DFT results

La2GeBr2 in R-3m, sheet, 2 layers; BLYP+D3; EA 3.92 eV
AlSb (100) in Cmcm, #63, 10.9 Å film; PBEsol; work function φ 4.50 eV; vs observed: AlSb (zincblende, F-43m): work function 4.86 eV